Relaxed structures from a DFT study of the etch step *AlF + HCl(g) → *AlF-Cl + H (on 1 N), where Cl is shared with Al (HCl splitting its H-Cl bond) on AlN(0001), with three F for every four top Al atoms

They can include metastable forms, forms that only their symmetry keeps from distorting, and reference structures, such as a clean host or a free molecule. Many lattices were held, and may come from another functional. Learned potentials proposed many of the starting structures, and made any amorphous part.

A slab (48 Al, 1 Cl, 9 F, 10 H and 48 N atoms), relaxed in r2SCAN+rVV10 with the first 57 atoms held:
116
Lattice="10.7517 0 0 -5.3759 9.3113 0 0 0 25" pbc="T T F"
H 1.787 0.009 6
H -0.885 1.552 6
H 1.787 3.095 6
H 7.163 3.113 6
H 4.49 4.656 6
H 1.787 6.216 6
H 7.163 6.198 6
H -0.885 7.759 6
H 1.787 9.302 6
N 7.169 0.002 7.022
N 4.48 1.552 7.022
N 9.854 1.552 7.023
N 1.793 3.105 7.023
N 7.169 3.102 7.022
N -0.896 4.656 7.022
N 4.478 4.656 7.023
N -3.583 6.209 7.022
N 1.793 6.206 7.023
N -0.898 7.759 7.023
N 4.48 7.759 7.022
N -3.583 9.309 7.023
Al 3.621 0.064 7.586
Al 0.896 1.552 7.617
Al 6.198 1.552 7.586
Al 3.621 3.04 7.586
Al -1.755 3.167 7.586
Al 0.823 4.656 7.586
Al 6.272 4.656 7.617
Al -1.755 6.144 7.586
Al 3.621 6.271 7.586
Al 0.896 7.759 7.617
Al 6.198 7.759 7.586
Al 3.621 9.248 7.586
N 3.584 0 9.481
N 8.96 0 9.481
N 0.896 1.552 9.481
N 6.272 1.552 9.481
N -1.792 3.104 9.481
N 3.584 3.104 9.481
N 0.896 4.656 9.481
N 6.272 4.656 9.481
N -1.792 6.207 9.481
N 3.584 6.207 9.481
N -4.48 7.759 9.481
N 0.896 7.759 9.481
Al 1.792 0 10.069
Al 7.168 0 10.069
Al -0.896 1.552 10.069
Al 4.48 1.552 10.069
Al 1.792 3.104 10.069
Al 7.168 3.104 10.069
Al -0.896 4.656 10.069
Al 4.48 4.656 10.069
Al -3.584 6.207 10.069
Al 1.792 6.207 10.069
Al -0.896 7.759 10.069
Al 4.48 7.759 10.069
N 4.505 1.552 11.95
N 1.799 3.068 11.925
N 7.175 3.114 11.949
N -0.904 4.637 11.928
N 4.452 4.66 11.939
N -3.576 6.231 11.914
N -0.88 7.776 11.932
N 7.17 0.009 11.978
N 9.846 1.558 11.983
N 1.785 6.223 11.962
N 4.478 7.737 11.999
N -3.595 9.303 11.96
Al 3.588 3.083 12.549
Al 0.898 4.628 12.477
Al 6.265 4.682 12.469
Al -1.775 6.214 12.489
Al 3.589 0.01 12.554
Al 0.892 1.539 12.582
Al 6.289 1.578 12.621
Al 8.947 3.119 12.625
Al 3.561 6.188 12.626
Al -4.472 7.745 12.61
Al 0.887 7.78 12.602
Al 3.585 9.303 12.607
N 0.903 4.569 14.297
N 6.239 4.772 14.27
N -1.742 6.213 14.32
N 3.585 0.024 14.415
N 3.588 3.067 14.42
N 0.893 1.526 14.475
N 6.319 1.635 14.527
N -4.44 7.717 14.543
N 0.861 7.785 14.513
N 3.602 9.291 14.496
N -1.812 3.163 14.585
N 3.503 6.13 14.601
Al 1.809 3.095 15
Al 4.54 4.555 14.994
Al -0.82 4.759 15.012
Al -3.469 6.133 14.991
Al 1.61 6.132 15.021
Al 7.176 0.034 15.123
Al 4.502 1.549 15.106
Al 9.841 1.562 15.065
Al 7.056 3.33 15.146
Al 4.471 7.714 15.137
Al -0.975 7.763 15.067
Al -3.548 9.299 15.059
F 5.463 3.693 16.317
F 7.746 4.922 16.29
F 0.18 5.789 16.272
F -1.835 7.638 16.534
F 1.796 3.405 16.648
F 4.374 1.282 16.741
F -0.785 1.565 16.783
F 4.549 7.583 16.797
F 1.834 9.293 16.783
H 0.384 0.905 17.225
Cl 1.585 0.225 17.336

A slab (48 Al, 1 Cl, 9 F, 10 H and 48 N atoms), relaxed in r2SCAN+rVV10 with the first 57 atoms held:
116
Lattice="10.7517 0 0 -5.3759 9.3113 0 0 0 25" pbc="T T F"
H 1.787 0.009 6
H -0.885 1.552 6
H 1.787 3.095 6
H 7.163 3.113 6
H 4.49 4.656 6
H 1.787 6.216 6
H 7.163 6.198 6
H -0.885 7.759 6
H 1.787 9.302 6
N 7.169 0.002 7.022
N 4.48 1.552 7.022
N 9.854 1.552 7.023
N 1.793 3.105 7.023
N 7.169 3.102 7.022
N -0.896 4.656 7.022
N 4.478 4.656 7.023
N -3.583 6.209 7.022
N 1.793 6.206 7.023
N -0.898 7.759 7.023
N 4.48 7.759 7.022
N -3.583 9.309 7.023
Al 3.621 0.064 7.586
Al 0.896 1.552 7.617
Al 6.198 1.552 7.586
Al 3.621 3.04 7.586
Al -1.755 3.167 7.586
Al 0.823 4.656 7.586
Al 6.272 4.656 7.617
Al -1.755 6.144 7.586
Al 3.621 6.271 7.586
Al 0.896 7.759 7.617
Al 6.198 7.759 7.586
Al 3.621 9.248 7.586
N 3.584 0 9.481
N 8.96 0 9.481
N 0.896 1.552 9.481
N 6.272 1.552 9.481
N -1.792 3.104 9.481
N 3.584 3.104 9.481
N 0.896 4.656 9.481
N 6.272 4.656 9.481
N -1.792 6.207 9.481
N 3.584 6.207 9.481
N -4.48 7.759 9.481
N 0.896 7.759 9.481
Al 1.792 0 10.069
Al 7.168 0 10.069
Al -0.896 1.552 10.069
Al 4.48 1.552 10.069
Al 1.792 3.104 10.069
Al 7.168 3.104 10.069
Al -0.896 4.656 10.069
Al 4.48 4.656 10.069
Al -3.584 6.207 10.069
Al 1.792 6.207 10.069
Al -0.896 7.759 10.069
Al 4.48 7.759 10.069
N 4.502 1.545 11.924
N 1.771 3.1 11.931
N 4.455 4.663 11.911
N -3.575 6.233 11.942
N -0.869 7.735 11.926
N 1.782 0.016 11.963
N 7.169 0.01 11.982
N 9.848 1.556 11.979
N 7.153 3.105 11.95
N -0.909 4.633 11.951
N 1.804 6.212 11.96
N 4.501 7.75 11.998
Al 3.575 3.092 12.478
Al 6.246 4.676 12.48
Al -1.769 9.295 12.478
Al 0.885 1.575 12.602
Al 6.267 1.57 12.619
Al 8.926 3.103 12.621
Al 0.885 4.657 12.555
Al -1.777 6.193 12.55
Al 3.592 6.194 12.612
Al -4.452 7.771 12.627
Al 0.909 7.755 12.581
Al 3.593 9.306 12.605
N 3.567 3.054 14.301
N 6.17 4.746 14.283
N -1.723 9.262 14.301
N 0.875 4.667 14.418
N -1.762 6.183 14.423
N 0.895 1.608 14.516
N 8.856 3.105 14.53
N 3.597 6.156 14.54
N 0.918 7.75 14.474
N 3.596 9.287 14.495
N 6.233 1.592 14.572
N -4.372 7.796 14.6
Al 1.944 0.127 15.017
Al 4.361 1.537 14.997
Al 4.459 4.514 15.023
Al 7.22 6.105 14.998
Al -0.899 7.74 15.001
Al 7.169 0.017 15.054
Al 9.824 1.566 15.121
Al 1.852 3.187 15.055
Al 7.013 3.309 15.145
Al -0.908 4.632 15.108
Al 1.786 6.172 15.067
Al 4.524 7.742 15.135
F 2.956 1.222 16.265
F 5.333 3.475 16.288
F 7.513 4.896 16.325
F 2.535 3.992 16.439
F -1.168 7.906 16.648
F -0.582 4.565 16.739
F 9.87 1.492 16.781
F 4.608 7.601 16.795
F 1.719 9.238 16.778
H 1.692 7.923 17.214
Cl 1.674 6.535 17.339

A slab (48 Al, 1 Cl, 9 F, 10 H and 48 N atoms), relaxed in r2SCAN+rVV10 with the first 57 atoms held:
116
Lattice="10.7517 0 0 -5.3759 9.3113 0 0 0 25" pbc="T T F"
H 1.787 0.009 6
H -0.885 1.552 6
H 1.787 3.095 6
H 7.163 3.113 6
H 4.49 4.656 6
H 1.787 6.216 6
H 7.163 6.198 6
H -0.885 7.759 6
H 1.787 9.302 6
N 7.169 0.002 7.022
N 4.48 1.552 7.022
N 9.854 1.552 7.023
N 1.793 3.105 7.023
N 7.169 3.102 7.022
N -0.896 4.656 7.022
N 4.478 4.656 7.023
N -3.583 6.209 7.022
N 1.793 6.206 7.023
N -0.898 7.759 7.023
N 4.48 7.759 7.022
N -3.583 9.309 7.023
Al 3.621 0.064 7.586
Al 0.896 1.552 7.617
Al 6.198 1.552 7.586
Al 3.621 3.04 7.586
Al -1.755 3.167 7.586
Al 0.823 4.656 7.586
Al 6.272 4.656 7.617
Al -1.755 6.144 7.586
Al 3.621 6.271 7.586
Al 0.896 7.759 7.617
Al 6.198 7.759 7.586
Al 3.621 9.248 7.586
N 3.584 0 9.481
N 8.96 0 9.481
N 0.896 1.552 9.481
N 6.272 1.552 9.481
N -1.792 3.104 9.481
N 3.584 3.104 9.481
N 0.896 4.656 9.481
N 6.272 4.656 9.481
N -1.792 6.207 9.481
N 3.584 6.207 9.481
N -4.48 7.759 9.481
N 0.896 7.759 9.481
Al 1.792 0 10.069
Al 7.168 0 10.069
Al -0.896 1.552 10.069
Al 4.48 1.552 10.069
Al 1.792 3.104 10.069
Al 7.168 3.104 10.069
Al -0.896 4.656 10.069
Al 4.48 4.656 10.069
Al -3.584 6.207 10.069
Al 1.792 6.207 10.069
Al -0.896 7.759 10.069
Al 4.48 7.759 10.069
N 4.48 1.553 11.911
N 1.795 3.071 11.931
N 7.136 3.109 11.945
N -0.898 4.629 11.914
N 4.46 4.696 11.943
N -0.861 7.749 11.913
N -0.883 1.581 11.969
N -3.577 6.219 11.953
N 1.799 6.201 11.983
N 4.486 7.771 12.044
N -3.602 9.289 11.973
N 1.796 9.306 11.957
Al 6.25 1.543 12.542
Al 3.594 3.117 12.505
Al 0.883 4.616 12.536
Al 6.242 4.681 12.543
Al -1.753 6.189 12.5
Al -1.777 9.295 12.474
Al 8.962 0.046 12.56
Al 0.915 1.541 12.611
Al 8.922 3.131 12.578
Al 0.904 7.751 12.592
Al 3.575 6.216 12.695
Al -4.462 7.738 12.677
N 3.62 3.086 14.336
N -1.65 6.161 14.322
N -1.718 9.269 14.291
N 6.194 1.528 14.426
N 0.866 4.529 14.371
N 6.213 4.728 14.388
N 8.875 0.301 14.461
N 0.952 1.52 14.544
N 8.805 3.17 14.462
N 0.899 7.757 14.503
N 3.517 6.183 14.654
N -4.324 7.663 14.67
H 4.027 8.831 14.825
Al 4.376 1.536 14.957
Al 6.966 3.143 14.969
Al -3.341 6.027 15.012
Al -0.942 7.722 14.996
Al 1.997 0.011 15.133
Al 7.091 0.037 15.081
Al -0.834 1.807 15.076
Al 1.901 3.144 15.055
Al 1.617 6.097 15.069
Al -0.881 4.648 15.223
Al 4.463 4.5 15.276
Al 4.864 7.135 15.598
F 3.007 1.27 16.285
F 5.519 3.188 16.282
F 0.254 5.876 16.347
F -0.373 3.025 16.384
F 2.661 4.117 16.4
F -2.606 5.026 16.35
F -1.936 7.876 16.433
F 5.111 5.706 16.615
F 7.011 0.114 16.751
Cl 4.783 8.693 17.126

A slab (48 Al, 1 Cl, 9 F, 10 H and 48 N atoms), relaxed in r2SCAN+rVV10 with the first 57 atoms held:
116
Lattice="10.7517 0 0 -5.3759 9.3113 0 0 0 27.5" pbc="T T F"
H 1.787 0.009 6
H -0.885 1.552 6
H 1.787 3.095 6
H 7.163 3.113 6
H 4.49 4.656 6
H 1.787 6.216 6
H 7.163 6.198 6
H -0.885 7.759 6
H 1.787 9.302 6
N 7.169 0.002 7.022
N 4.48 1.552 7.022
N 9.854 1.552 7.023
N 1.793 3.105 7.023
N 7.169 3.102 7.022
N -0.896 4.656 7.022
N 4.478 4.656 7.023
N -3.583 6.209 7.022
N 1.793 6.206 7.023
N -0.898 7.759 7.023
N 4.48 7.759 7.022
N -3.583 9.309 7.023
Al 3.621 0.064 7.586
Al 0.896 1.552 7.617
Al 6.198 1.552 7.586
Al 3.621 3.04 7.586
Al -1.755 3.167 7.586
Al 0.823 4.656 7.586
Al 6.272 4.656 7.617
Al -1.755 6.144 7.586
Al 3.621 6.271 7.586
Al 0.896 7.759 7.617
Al 6.198 7.759 7.586
Al 3.621 9.248 7.586
N 3.584 0 9.481
N 8.96 0 9.481
N 0.896 1.552 9.481
N 6.272 1.552 9.481
N -1.792 3.104 9.481
N 3.584 3.104 9.481
N 0.896 4.656 9.481
N 6.272 4.656 9.481
N -1.792 6.207 9.481
N 3.584 6.207 9.481
N -4.48 7.759 9.481
N 0.896 7.759 9.481
Al 1.792 0 10.069
Al 7.168 0 10.069
Al -0.896 1.552 10.069
Al 4.48 1.552 10.069
Al 1.792 3.104 10.069
Al 7.168 3.104 10.069
Al -0.896 4.656 10.069
Al 4.48 4.656 10.069
Al -3.584 6.207 10.069
Al 1.792 6.207 10.069
Al -0.896 7.759 10.069
Al 4.48 7.759 10.069
N 4.5 1.576 11.94
N 1.778 3.08 11.947
N -0.887 4.638 11.931
N 4.451 4.665 11.925
N 7.152 6.221 11.925
N -0.873 7.738 11.913
N -3.582 9.301 11.948
N 7.148 0.012 11.996
N -0.885 1.545 11.976
N 7.181 3.105 11.963
N 1.787 6.224 11.959
N 4.491 7.768 11.983
Al 3.565 3.11 12.545
Al 6.247 4.668 12.485
Al -1.795 6.192 12.485
Al -1.764 9.302 12.463
Al 8.951 0.005 12.601
Al 0.91 1.523 12.622
Al 6.267 1.582 12.629
Al -1.769 3.104 12.591
Al 0.903 4.648 12.551
Al 3.575 6.217 12.574
Al -4.461 7.763 12.621
Al 0.881 7.76 12.615
N 6.194 4.693 14.304
N -1.819 6.166 14.31
N -1.672 9.276 14.267
N 3.548 3.119 14.415
N 0.918 4.644 14.411
N 0.945 1.467 14.526
N -1.748 3.127 14.507
N 3.564 6.223 14.469
N 0.842 7.748 14.545
N 3.556 9.31 14.489
N 6.247 1.662 14.604
N -4.422 7.747 14.578
Al 4.362 1.549 14.989
Al 7.199 3.3 15.02
Al 4.462 4.645 14.998
Al 7.219 6.095 15.008
Al -1.014 7.688 14.999
Al 4.493 7.77 15.047
Al 7.134 0.031 15.143
Al -0.871 1.532 15.117
Al 1.778 3.085 15.1
Al -0.852 4.735 15.055
Al 1.764 6.183 15.065
Al -3.331 9.289 15.14
F 3.164 1.186 16.315
F 7.629 4.719 16.269
F -2.319 7.905 16.285
F -0.512 5.624 16.486
F 4.737 4.49 16.644
F 1.582 3.329 16.733
F 6.99 0.031 16.803
F 9.797 1.533 16.777
F 4.433 7.664 16.772
H 3.311 6.993 17.202
Cl 2.119 6.274 17.331

A slab (48 Al, 1 Cl, 9 F, 10 H and 48 N atoms), relaxed in r2SCAN+rVV10 with the first 57 atoms held:
116
Lattice="10.7517 0 0 -5.3759 9.3113 0 0 0 27.5" pbc="T T F"
H 1.787 0.009 6
H -0.885 1.552 6
H 1.787 3.095 6
H 7.163 3.113 6
H 4.49 4.656 6
H 1.787 6.216 6
H 7.163 6.198 6
H -0.885 7.759 6
H 1.787 9.302 6
N 7.169 0.002 7.022
N 4.48 1.552 7.022
N 9.854 1.552 7.023
N 1.793 3.105 7.023
N 7.169 3.102 7.022
N -0.896 4.656 7.022
N 4.478 4.656 7.023
N -3.583 6.209 7.022
N 1.793 6.206 7.023
N -0.898 7.759 7.023
N 4.48 7.759 7.022
N -3.583 9.309 7.023
Al 3.621 0.064 7.586
Al 0.896 1.552 7.617
Al 6.198 1.552 7.586
Al 3.621 3.04 7.586
Al -1.755 3.167 7.586
Al 0.823 4.656 7.586
Al 6.272 4.656 7.617
Al -1.755 6.144 7.586
Al 3.621 6.271 7.586
Al 0.896 7.759 7.617
Al 6.198 7.759 7.586
Al 3.621 9.248 7.586
N 3.584 0 9.481
N 8.96 0 9.481
N 0.896 1.552 9.481
N 6.272 1.552 9.481
N -1.792 3.104 9.481
N 3.584 3.104 9.481
N 0.896 4.656 9.481
N 6.272 4.656 9.481
N -1.792 6.207 9.481
N 3.584 6.207 9.481
N -4.48 7.759 9.481
N 0.896 7.759 9.481
Al 1.792 0 10.069
Al 7.168 0 10.069
Al -0.896 1.552 10.069
Al 4.48 1.552 10.069
Al 1.792 3.104 10.069
Al 7.168 3.104 10.069
Al -0.896 4.656 10.069
Al 4.48 4.656 10.069
Al -3.584 6.207 10.069
Al 1.792 6.207 10.069
Al -0.896 7.759 10.069
Al 4.48 7.759 10.069
N 1.805 0.04 11.913
N 4.502 1.59 11.927
N 7.176 3.092 11.948
N 4.492 4.642 11.91
N 7.15 6.236 11.917
N -0.88 7.73 11.941
N 4.49 7.768 11.948
N 9.857 1.515 11.981
N 1.761 3.118 11.96
N -0.912 4.638 11.952
N 1.801 6.212 11.994
N 1.77 9.291 12.025
Al 3.613 0.02 12.438
Al 3.56 3.12 12.536
Al 6.287 4.665 12.501
Al -1.823 6.185 12.529
Al 3.626 6.19 12.489
Al -4.455 7.816 12.529
Al 0.902 1.554 12.61
Al 6.268 1.567 12.63
Al 8.96 3.073 12.588
Al 0.865 4.67 12.625
Al 3.572 9.278 12.633
Al 0.876 7.727 12.675
N 3.67 0.061 14.24
N 6.305 4.718 14.326
N 3.519 3.157 14.402
N 3.843 6.134 14.363
N -1.915 6.189 14.39
N -4.399 7.928 14.392
N 0.924 1.546 14.515
N 8.933 3.004 14.468
N 0.745 4.658 14.502
N 6.237 1.608 14.561
H 2.876 6.206 14.645
N 0.735 7.717 14.644
N 3.561 9.187 14.572
Al -1.144 7.785 14.929
Al 4.375 1.607 15.026
Al 4.611 4.521 15.026
Al 7.058 6.286 15.03
Al 2.012 0.09 15.068
Al 9.865 1.487 15.099
Al 1.745 3.156 15.102
Al 7.135 3.233 15.117
Al -1.141 4.641 15.136
Al 4.634 7.684 15.055
Al 1.724 9.298 15.187
Al 1.049 6.119 15.629
F -2.434 7.979 16.247
F 3.143 1.236 16.314
F 8.017 4.409 16.313
F 5.673 6.55 16.305
F 5.319 3.542 16.351
F -0.42 5.699 16.544
F 1.719 3.496 16.741
F 6.911 0.16 16.837
F 9.913 1.442 16.768
Cl 2.583 6.497 17.083

A slab (48 Al, 1 Cl, 9 F, 10 H and 48 N atoms), relaxed in r2SCAN+rVV10 with the first 57 atoms held:
116
Lattice="10.7517 0 0 -5.3759 9.3113 0 0 0 27.5" pbc="T T F"
H 1.787 0.009 6
H -0.885 1.552 6
H 1.787 3.095 6
H 7.163 3.113 6
H 4.49 4.656 6
H 1.787 6.216 6
H 7.163 6.198 6
H -0.885 7.759 6
H 1.787 9.302 6
N 7.169 0.002 7.022
N 4.48 1.552 7.022
N 9.854 1.552 7.023
N 1.793 3.105 7.023
N 7.169 3.102 7.022
N -0.896 4.656 7.022
N 4.478 4.656 7.023
N -3.583 6.209 7.022
N 1.793 6.206 7.023
N -0.898 7.759 7.023
N 4.48 7.759 7.022
N -3.583 9.309 7.023
Al 3.621 0.064 7.586
Al 0.896 1.552 7.617
Al 6.198 1.552 7.586
Al 3.621 3.04 7.586
Al -1.755 3.167 7.586
Al 0.823 4.656 7.586
Al 6.272 4.656 7.617
Al -1.755 6.144 7.586
Al 3.621 6.271 7.586
Al 0.896 7.759 7.617
Al 6.198 7.759 7.586
Al 3.621 9.248 7.586
N 3.584 0 9.481
N 8.96 0 9.481
N 0.896 1.552 9.481
N 6.272 1.552 9.481
N -1.792 3.104 9.481
N 3.584 3.104 9.481
N 0.896 4.656 9.481
N 6.272 4.656 9.481
N -1.792 6.207 9.481
N 3.584 6.207 9.481
N -4.48 7.759 9.481
N 0.896 7.759 9.481
Al 1.792 0 10.069
Al 7.168 0 10.069
Al -0.896 1.552 10.069
Al 4.48 1.552 10.069
Al 1.792 3.104 10.069
Al 7.168 3.104 10.069
Al -0.896 4.656 10.069
Al 4.48 4.656 10.069
Al -3.584 6.207 10.069
Al 1.792 6.207 10.069
Al -0.896 7.759 10.069
Al 4.48 7.759 10.069
N 1.782 0.019 11.937
N 4.484 1.595 11.928
N 7.187 3.076 11.937
N 4.495 4.64 11.896
N -3.602 6.239 11.913
N -0.879 7.747 11.93
N 9.858 1.537 11.998
N 1.776 3.116 11.98
N -0.911 4.636 11.96
N 1.797 6.211 11.983
N 4.497 7.774 11.962
N 1.773 9.284 11.994
Al 3.597 0.023 12.439
Al 6.292 4.655 12.465
Al -1.819 6.2 12.51
Al 3.626 6.187 12.458
Al 0.907 1.555 12.632
Al 6.258 1.55 12.585
Al 3.578 3.141 12.581
Al 8.954 3.087 12.625
Al 0.869 4.67 12.626
Al -4.456 7.787 12.601
Al 3.567 9.298 12.606
Al 0.876 7.732 12.656
N 3.622 0.068 14.24
N 6.35 4.657 14.255
N 3.807 6.109 14.316
N -1.886 6.232 14.342
N 0.932 1.548 14.546
N 6.212 1.551 14.478
N 3.575 3.216 14.475
N 0.774 4.678 14.51
H 2.837 5.9 14.521
N -4.453 7.832 14.537
N 3.533 9.234 14.532
N 8.914 3.04 14.566
N 0.735 7.744 14.615
Al -1.143 7.805 14.916
Al 4.368 1.602 15.012
Al 4.493 7.693 14.986
Al 1.987 0.053 15.119
Al 9.867 1.494 15.133
Al 1.776 3.17 15.133
Al 7.055 3.15 15.055
Al 4.728 4.61 15.112
Al -1.129 4.717 15.141
Al 7.117 6.135 15.115
Al 1.706 9.31 15.148
Al 1.095 6.177 15.596
F 3.176 1.253 16.336
F 5.616 3.382 16.299
F -2.741 4.849 16.277
F 5.558 6.011 16.265
F -2.389 7.997 16.271
F -0.356 5.783 16.535
F 6.91 0.231 16.795
F 9.942 1.327 16.794
F 1.724 3.539 16.769
Cl 2.661 6.652 17.019

A slab (48 Al, 1 Cl, 9 F, 10 H and 48 N atoms), relaxed in r2SCAN+rVV10 with the first 57 atoms held:
116
Lattice="10.7517 0 0 -5.3759 9.3113 0 0 0 27.5" pbc="T T F"
H 1.787 0.009 6
H -0.885 1.552 6
H 1.787 3.095 6
H 7.163 3.113 6
H 4.49 4.656 6
H 1.787 6.216 6
H 7.163 6.198 6
H -0.885 7.759 6
H 1.787 9.302 6
N 7.169 0.002 7.022
N 4.48 1.552 7.022
N 9.854 1.552 7.023
N 1.793 3.105 7.023
N 7.169 3.102 7.022
N -0.896 4.656 7.022
N 4.478 4.656 7.023
N -3.583 6.209 7.022
N 1.793 6.206 7.023
N -0.898 7.759 7.023
N 4.48 7.759 7.022
N -3.583 9.309 7.023
Al 3.621 0.064 7.586
Al 0.896 1.552 7.617
Al 6.198 1.552 7.586
Al 3.621 3.04 7.586
Al -1.755 3.167 7.586
Al 0.823 4.656 7.586
Al 6.272 4.656 7.617
Al -1.755 6.144 7.586
Al 3.621 6.271 7.586
Al 0.896 7.759 7.617
Al 6.198 7.759 7.586
Al 3.621 9.248 7.586
N 3.584 0 9.481
N 8.96 0 9.481
N 0.896 1.552 9.481
N 6.272 1.552 9.481
N -1.792 3.104 9.481
N 3.584 3.104 9.481
N 0.896 4.656 9.481
N 6.272 4.656 9.481
N -1.792 6.207 9.481
N 3.584 6.207 9.481
N -4.48 7.759 9.481
N 0.896 7.759 9.481
Al 1.792 0 10.069
Al 7.168 0 10.069
Al -0.896 1.552 10.069
Al 4.48 1.552 10.069
Al 1.792 3.104 10.069
Al 7.168 3.104 10.069
Al -0.896 4.656 10.069
Al 4.48 4.656 10.069
Al -3.584 6.207 10.069
Al 1.792 6.207 10.069
Al -0.896 7.759 10.069
Al 4.48 7.759 10.069
N 4.487 1.58 11.918
N 7.188 3.094 11.926
N -0.921 4.649 11.944
N 4.495 4.634 11.904
N -3.61 6.252 11.921
N -0.879 7.754 11.927
N 1.78 0.017 11.964
N 9.857 1.544 12.006
N 1.792 3.105 11.986
N 1.804 6.194 11.967
N 4.492 7.781 11.976
N 1.775 9.267 11.976
Al 3.603 0.023 12.484
Al 6.269 1.546 12.529
Al 6.291 4.667 12.469
Al -1.822 6.22 12.51
Al 3.631 6.187 12.452
Al 0.906 1.559 12.648
Al 3.606 3.11 12.598
Al 8.953 3.103 12.608
Al 0.859 4.658 12.586
Al 0.877 7.703 12.641
Al -4.471 7.79 12.646
Al 3.552 9.307 12.62
N 3.644 0.063 14.292
N 6.335 4.683 14.267
H 2.74 5.891 14.345
N 3.737 6.101 14.334
N -1.892 6.265 14.338
N 6.275 1.558 14.375
N 0.738 4.642 14.446
N 3.639 3.149 14.499
N 8.903 3.089 14.548
N 0.92 1.587 14.587
N 0.776 7.639 14.577
N -4.51 7.834 14.62
N 3.478 9.275 14.556
Al 7.049 3.14 14.963
Al -1.094 7.797 14.974
Al 9.831 1.536 15.118
Al 1.844 3.227 15.058
Al 4.705 4.608 15.116
Al -1.122 4.757 15.098
Al 7.123 6.147 15.137
Al 4.39 7.703 15.062
Al 1.58 9.271 15.083
Al 1.994 0.078 15.156
Al 4.49 1.515 15.161
Al 1.25 6.047 15.622
F 5.68 3.241 16.277
F -2.726 4.97 16.309
F 5.413 5.882 16.307
F -2.36 7.979 16.316
F 5.611 0.289 16.365
F 2.972 1.307 16.353
F 2.147 4.442 16.451
F -0.25 5.766 16.535
F 9.814 1.47 16.8
Cl 2.709 7.357 16.94

A slab (48 Al, 1 Cl, 9 F, 10 H and 48 N atoms), relaxed in r2SCAN+rVV10 with the first 57 atoms held:
116
Lattice="10.7517 0 0 -5.3759 9.3113 0 0 0 27.5" pbc="T T F"
H 1.787 0.009 6
H -0.885 1.552 6
H 1.787 3.095 6
H 7.163 3.113 6
H 4.49 4.656 6
H 1.787 6.216 6
H 7.163 6.198 6
H -0.885 7.759 6
H 1.787 9.302 6
N 7.169 0.002 7.022
N 4.48 1.552 7.022
N 9.854 1.552 7.023
N 1.793 3.105 7.023
N 7.169 3.102 7.022
N -0.896 4.656 7.022
N 4.478 4.656 7.023
N -3.583 6.209 7.022
N 1.793 6.206 7.023
N -0.898 7.759 7.023
N 4.48 7.759 7.022
N -3.583 9.309 7.023
Al 3.621 0.064 7.586
Al 0.896 1.552 7.617
Al 6.198 1.552 7.586
Al 3.621 3.04 7.586
Al -1.755 3.167 7.586
Al 0.823 4.656 7.586
Al 6.272 4.656 7.617
Al -1.755 6.144 7.586
Al 3.621 6.271 7.586
Al 0.896 7.759 7.617
Al 6.198 7.759 7.586
Al 3.621 9.248 7.586
N 3.584 0 9.481
N 8.96 0 9.481
N 0.896 1.552 9.481
N 6.272 1.552 9.481
N -1.792 3.104 9.481
N 3.584 3.104 9.481
N 0.896 4.656 9.481
N 6.272 4.656 9.481
N -1.792 6.207 9.481
N 3.584 6.207 9.481
N -4.48 7.759 9.481
N 0.896 7.759 9.481
Al 1.792 0 10.069
Al 7.168 0 10.069
Al -0.896 1.552 10.069
Al 4.48 1.552 10.069
Al 1.792 3.104 10.069
Al 7.168 3.104 10.069
Al -0.896 4.656 10.069
Al 4.48 4.656 10.069
Al -3.584 6.207 10.069
Al 1.792 6.207 10.069
Al -0.896 7.759 10.069
Al 4.48 7.759 10.069
N 4.497 1.572 11.948
N -0.885 4.64 11.93
N 4.451 4.661 11.928
N 7.143 6.219 11.917
N -0.871 7.74 11.907
N 7.149 0.014 11.992
N -0.882 1.545 11.977
N 1.778 3.08 11.953
N 7.183 3.106 11.965
N 1.787 6.221 11.959
N 4.486 7.769 11.979
N -3.575 9.301 11.952
Al 6.246 4.667 12.49
Al -1.801 6.199 12.461
Al -1.757 9.292 12.489
Al 8.949 0.007 12.599
Al 0.915 1.52 12.628
Al 6.267 1.581 12.628
Al -1.765 3.107 12.589
Al 3.564 3.107 12.555
Al 0.903 4.649 12.557
Al 3.575 6.216 12.572
Al -4.465 7.764 12.609
Al 0.881 7.761 12.614
N 6.196 4.689 14.314
N -1.847 6.173 14.272
N -1.649 9.245 14.299
N 3.545 3.115 14.43
N 0.911 4.649 14.427
N 8.932 0.004 14.49
N 0.952 1.458 14.536
N -1.736 3.138 14.506
N 3.568 6.219 14.466
N 0.857 7.751 14.529
N 6.253 1.665 14.6
N -4.436 7.746 14.554
Al 4.366 1.536 15
Al 7.21 3.297 15.008
Al 4.463 4.643 15.004
Al -0.868 4.775 15.027
Al 7.209 6.108 14.987
Al 4.492 7.771 15.035
Al 7.13 0.029 15.134
Al -0.868 1.535 15.118
Al 1.772 3.08 15.111
Al 1.77 6.195 15.06
Al -0.991 7.626 15.066
Al -3.325 9.262 15.141
F 3.186 1.199 16.335
F 7.696 4.741 16.255
F -0.489 5.972 16.325
F -2.406 7.898 16.284
F 1.515 3.335 16.739
F 4.743 4.513 16.653
F 6.957 0.026 16.794
F 9.764 1.554 16.776
F 4.455 7.662 16.764
H 3.359 6.985 17.193
Cl 2.159 6.268 17.331
